{"compound": "Hf2Zr3C2N3", "space_group": "R3m", "method": "mBEEF", "remark": "doubtful", "density of states within about 0.4 eV of the Fermi energy [states/eV per atom]": 0.212}
{"compound": "Ir₂Ni", "system": "thin (001)-oriented layer, slab thickness ca. 12 Å, Miller indices {110} referred to the underlying cubic lattice", "method": "DFT-r2SCAN", "density of states within about 0.2 eV of the Fermi energy [states/eV per atom]": 1.354}
{"compound": "cubic NiSi₂ (311) surface", "space_group": "Fm-3m", "system": "14.6-Å-thick slab", "method": "optPBE-vdW", "workfunction [eV]": 5.03, "measured": "NiSi2 (Fm-3m): work function 5.03 eV"}
{"compound": "tetragonal CrIr₂Zn (110) surface", "space_group": "P4/mmm", "system": "3.8-Å-thick slab", "method": "DFT-PBEsol", "workfunction [eV]": 5.02}
{"compound": "rhombohedral IrCo₂AgAl₄ (11-20) surface", "space_group": "R-3m", "system": "6.3-Å-thick slab", "method": "DFT-r2SCAN", "calculated electronic band gap [eV]": 0.00}
{"compound": "SrMgAuAg", "space_group": "R3m", "system": "(11-20) surface, 11.7 Å film", "method": "DFT-PBEsol", "density of states within about 0.2 eV of the Fermi energy [states/eV per atom]": 0.399}
{"compound": "tetragonal CaCu₂SiS₄", "space_group": "I-42m", "system": "neutral vacancy on the Ca sublattice (V(Ca)), supercell of 32 atoms", "method": "DFT-r2SCAN", "average outward movement of the atoms coordinating the defect site [Å]": -0.113, "maximum host-atom displacement [Å]": 0.118}
{"compound": "rhombohedral ZnS₂C₂O₆F₆", "space_group": "R-3", "system": "nanosheet, 1L", "method": "HSEsol", "calculated electronic band gap [eV]": 8.02}
{"compound": "ordered W₀.₅Mo₀.₅SSe", "system": "Sb atom occupying a Se lattice site (Sb(Se)) (next to 2 Mo and 1 W) in a sheet, substituted fraction x = 1/12", "method": "DFT (LDA)", "calculated max. energy gap near EF [eV]": 1.433, "calculated energy separation between the highest filled and lowest empty states [eV]": 0.000}
{"compound": "orthorhombic Zr₃Co₄Si₄", "space_group": "Immm", "method": "DFT-r2SCAN", "density of states within about 0.4 eV of the Fermi energy [states/eV per atom]": 0.653}
{"compound": "tetragonal Ti₄VFe₅ (101) surface", "space_group": "P4/mmm", "system": "11.4-Å-thick slab", "method": "DFT-PBEsol", "net magnetization [μB/atom]": 0.04}
{"compound": "tetragonal Sc₂InS₄", "space_group": "I4₁/amd", "system": "neutral vacancy on the S sublattice (V(S)), supercell of 28 atoms", "method": "DFT-HSE06", "density of states within about 0.4 eV of the Fermi energy [states/eV per atom]": 0.152}
{"compound": "orthorhombic Ba₂Sr₃Pd (100) surface", "space_group": "Immm", "system": "11.0-Å-thick slab", "method": "PET-OMAD-S (machine-learned potential)", "surface energy γ [J/m2]": 0.38}
{"compound": "TaNb3N4", "space_group": "Amm2", "system": "W substituting for Nb (site 2 of 3), 1 in 9", "method": "DFT-r2SCAN", "cell parameter a [Å]": 2.942, "b [Å]": 5.746, "unit-cell edge length c [Å]": 10.19, "average of the 6 shortest interatomic distances from the doping site [Å]": 2.199, "ΔV_atom/V_atom [%]": -0.662}
{"compound": "tetragonal NbSi₇C₈", "space_group": "P-4m2", "system": "In atom occupying a Si lattice site (In(Si)) (site 3 of 3), substituted fraction x = 1/14", "method": "N12", "density of states within about 0.4 eV of the Fermi energy [states/eV per atom]": 0.196}
{"compound": "monoclinic La₃PSe₂ (010) surface", "space_group": "C2/m", "system": "19.1-Å-thick slab", "method": "r2SCAN+SOC", "density of states within about 0.2 eV of the Fermi energy [states/eV per atom]": 0.488}
{"compound": "trigonal Ba₆RhSb₂", "space_group": "P31m", "system": "neutral vacancy on the Ba sublattice (V(Ba)) (11-fold site), 27-atom cell, chemical potentials of the pure elements", "method": "vdW-DF3-opt1", "remark": "doubtful: it includes the strain energy of another functional's geometry", "energy of formation [eV]": 0.64}
{"compound": "Mg2Zn3SSe4", "space_group": "Cm", "method": "DFT-HSE06", "cell volume per atom [A^3/atom]": 23.7}
{"compound": "tetragonal PtTe (101) surface", "space_group": "P4₂/mmc", "system": "13.6-Å-thick slab", "method": "DFT-PBEsol", "surface energy γ [J/m2]": 0.56}
{"compound": "monoclinic ordered Hg₀.₆Zn₀.₄Se₀.₄Te₀.₆ (010) surface", "space_group": "Cm", "system": "6.5-Å-thick slab", "method": "HSEsol", "electron affinity (EA) [eV]": 3.91}
{"compound": "monoclinic MgCu₂SiSSe₃ (010) surface", "space_group": "Cm", "system": "7.9-Å-thick slab", "method": "DFT-r2SCAN", "ionization potential (IP) [eV]": 5.78}
{"compound": "β-RbCuC₂", "method": "DFT-r2SCAN", "calculated electronic band gap [eV]": 1.99}
{"compound": "Ta2Nb3VN6", "space_group": "P-6m2", "system": "Pb substituting for Nb (site 2 of 2), 1 in 12", "method": "DFT-HSE06", "substitution energy [eV]": 7.76}
{"compound": "tetragonal ScNbGe", "space_group": "I4/mmm", "method": "WC", "remark": "doubtful: it includes the strain energy of another functional's geometry", "formation energy per atom [eV/atom]": -0.68}
{"compound": "Bi2O2Se", "space_group": "C2/c", "system": "(001) surface, 8.6 Å film", "method": "DFT-HSE06", "average nearest-neighbor distance ⟨dNN⟩ [Å]": 2.214, "slab thickness between the outermost nuclei [Å]": 7.391, "minimum interatomic distance [Å]": 2.061}
{"compound": "stannite-type Cu₂HgSnS₄", "system": "As atom occupying a Sn lattice site (As(Sn)), substituted fraction x = 1/4", "method": "DFT-HSE06", "remark": "doubtful: it includes the strain energy of another functional's geometry", "substitution energy [eV]": 2.05}
{"compound": "orthorhombic MoO₂Cl₂", "space_group": "Pmc2₁", "system": "nanosheet, 1L", "method": "mTASK", "electron affinity (EA) [eV]": 5.67}
{"compound": "TiSn2S2Se4", "space_group": "Cm", "system": "P substituting for Se (site 1 of 4), 1 in 12", "method": "HSE06+D3(BJ)", "calculated max. energy gap near EF [eV]": 0.625, "calculated energy separation between the highest filled and lowest empty states [eV]": 0.000}
{"compound": "W2TiMoS8", "space_group": "P3m1", "system": "Sb substituting for Mo, 1 in 4", "method": "rVV10", "substitution energy [eV]": 5.13}
{"compound": "hexagonal SrAs", "space_group": "P-6m2", "system": "Pb atom occupying an As lattice site (Pb(As)), x_Pb = 12.5%", "method": "AM05", "calculated energy separation between the highest filled and lowest empty states [eV]": 0.000}
{"compound": "TaV3Pt8Ni4", "space_group": "I222", "method": "DFT-r2SCAN", "calculated electronic band gap [eV]": 0.00}
{"compound": "triclinic Nb₃Rh₇", "space_group": "P-1", "system": "neutral interstitial N (Nᵢ), supercell of 30 atoms", "method": "DFT-r2SCAN", "maximum host-atom displacement [Å]": 0.221}